Calculated properties

r2SCAN predicts that monoclinic NaBe2GaCl6 (C2/c, monoclinic) has a mean atomic volume of 22.7 Å^3/atom. r2SCAN predicts that tetragonal Ce3Si2 (P4/mbm, tetragonal) has a mean atomic volume of 25.8 Å^3/atom.